DFT results

Formula  Space group  Case  Method  Remark  Result  measured
Rb₂PbZnF₆  Fm3̄m  -  r²SCAN  -  density 5.307 g cm⁻³; mean nearest-neighbor separation 2.291 Å; length of lattice vector a 8.869 Å; average distance from the Pb site to its 6 nearest neighbors 2.403 Å  -
K2TlInCl8  I-4  -  r²SCAN  -  density 3.092 g cm⁻³; mean nearest-neighbor separation 2.555 Å; length of lattice vector a 6.934 Å; c-axis length 15.21 Å; mean interatomic distance between thallium and its 4 nearest neighbouring atoms 2.462 Å; mean interatomic distance between indium and its 4 nearest neighbouring atoms 2.390 Å  -
V₃Mo₃Pd₂  R32  -  r²SCAN  -  density 9.329 g cm⁻³; mean nearest-neighbor separation 2.493 Å; length of lattice vector a 6.914 Å; c-axis length 8.429 Å; average distance from the Pd site to its 12 nearest neighbors 2.732 Å  -
Cd₄ZnO₅  I4  -  HSE06  -  density 7.950 g cm⁻³; mean nearest-neighbor separation 2.207 Å; length of lattice vector a 7.285 Å; c-axis length 4.683 Å; average distance from the Cd site to its 6 nearest neighbors 2.343 Å  -
Fr₂CsBiH₂F₄  I4/mmm  -  r²SCAN  -  density 5.560 g cm⁻³; mean nearest-neighbor separation 2.561 Å; length of lattice vector a 7.179 Å; c-axis length 10.04 Å; average distance from the Cs site to its 6 nearest neighbors 2.814 Å  -
MnRuAl  P4/nmm  -  PBEsol  -  density 8.259 g cm⁻³; mean nearest-neighbor separation 2.479 Å; length of lattice vector a 2.818 Å; c-axis length 9.269 Å; average distance from the Ru site to its 8 nearest neighbors 2.601 Å  -
Rb₃NaCuI₅  Imm2  -  HSE06  -  density 4.012 g cm⁻³; mean nearest-neighbor separation 3.204 Å; length of lattice vector a 4.583 Å; b lattice parameter 6.451 Å; c-axis length 27.37 Å; mean interatomic distance between sodium and its 5 nearest neighbouring atoms 3.093 Å  -
La₄Pt₂Zn₃Ag₃  Fmm2  -  r²SCAN  -  density 8.630 g cm⁻³; mean nearest-neighbor separation 2.770 Å; length of lattice vector a 7.740 Å; b lattice parameter 9.199 Å; c-axis length 15.84 Å; average distance from the Pt site to its 3 nearest neighbors 2.633 Å  -
Li₆YLuP₄  C2/m  -  r²SCAN  -  density 3.768 g cm⁻³; mean nearest-neighbor separation 2.528 Å; length of lattice vector a 14.90 Å; b lattice parameter 4.082 Å; c-axis length 7.068 Å; cell angle beta (conventional cell) 118.3 °  -
SnS2  Fd-3m  -2.4% uniaxial strain along [001]  HSE06  -  density 4.325 g cm⁻³; mean nearest-neighbor separation 2.543 Å; minimum first-shell coordination distance d_min of Sn 2.543 Å; d_max from Sn to its first coordination shell 2.574 Å; average transverse strain 0.794 %  unstrained SnS2 (P-3m1): density = 4.49 g/cm³
antiperovskite Sr3SnO  Pm-3m  -0.8% uniaxial strain along [001]  r²SCAN  -  density 4.865 g cm⁻³; mean nearest-neighbor separation 2.778 Å; minimum first-shell coordination distance d_min of O 2.553 Å; d_max from O to its first coordination shell 2.578 Å; average transverse strain 0.173 %  unstrained Sr3SnO (perovskite type, Pm-3m): density = 4.78 g/cm³
CaMgIn₄O₈  Pm  -  r²SCAN  -  density 5.567 g cm⁻³; mean nearest-neighbor separation 2.095 Å; length of lattice vector a 6.430 Å; b lattice parameter 4.239 Å; cell angle beta (conventional cell) 90.52 °; mean interatomic distance between magnesium and its 5 nearest neighbouring atoms 2.300 Å  -
Ba2SrAl2MoO9  P-3m1  -  r²SCAN  -  density 6.042 g cm⁻³; mean nearest-neighbor separation 2.071 Å; length of lattice vector a 5.541 Å; c-axis length 6.781 Å; mean interatomic distance between strontium and its 12 nearest neighbouring atoms 2.763 Å; mean interatomic distance between barium and its 12 nearest neighbouring atoms 2.774 Å  -
InGa₂AlP₄  P3m1  -  r²SCAN  -  density 3.885 g cm⁻³; mean nearest-neighbor separation 2.387 Å; length of lattice vector a 3.925 Å; c-axis length 12.98 Å; average distance from the P site to its 4 nearest neighbors 2.415 Å  -
Mn4Pd4Ge  I4/mmm  -  r²SCAN  not the ground state  density 8.853 g cm⁻³; mean nearest-neighbor separation 2.709 Å; length of lattice vector a 8.300 Å; c-axis length 3.910 Å; average distance from the Mn site to its 12 nearest neighbors 2.754 Å  -
Sc₄CS₃  Cmmm  -  r²SCAN  -  density 3.619 g cm⁻³; mean nearest-neighbor separation 2.441 Å; length of lattice vector a 7.288 Å; b lattice parameter 10.20 Å; c-axis length 3.555 Å; average distance from the C site to its 6 nearest neighbors 2.352 Å  -